Simulation summary

PbO, sheet, using the SnO cell parameters / LDA / ionization energy 4.98 eV
Sb2Te3, sheet / PBE / ionization energy 5.01 eV
SnO, sheet / WC / ionization energy 5.34 eV
Ge2Sb2S5, sheet / PBEsol / ionization energy 5.44 eV
NbReS4, sheet / LDA / ionization energy 5.97 eV
GeSb2SeTe3, sheet, biaxial in-plane strain ε = -0.5% / PBEsol (remark: doubtful) / ionization energy 4.68 eV
Sc2SSe2, sheet / HSEsol / ionization energy 6.97 eV
BiSbI6, sheet, +2% uniaxial strain along the shortest lattice vector, other dimensions fixed / PBE / ionization energy 6.38 eV
ordered WSe1.5Te0.5, sheet, +1.5% in-plane uniaxial strain perpendicular to the shortest lattice vector / PBE0@PBE (remark: doubtful) / ionization energy 5.74 eV
In6Se5S, sheet / HSE06@PBE (remark: doubtful) / ionization energy 6.46 eV
BiSb3Te6, sheet, biaxial in-plane strain ε = +3% / HSEsol / ionization energy 5.67 eV
Hf2PtS5Se, sheet / PBEsol (remark: doubtful) / ionization energy 5.97 eV
SnPt2S6, sheet / PBEsol / ionization energy 6.37 eV
MoSSe, sheet / HSEsol (remark: doubtful) / ionization energy 6.51 eV
Bi2Te2S, sheet / HSE06 / ionization energy 5.95 eV
ordered ScAsSe0.5S1.5Te, sheet, using the Sc2Sb2SeS3Te2 cell parameters / HSE06 (remark: doubtful) / ionization energy 6.56 eV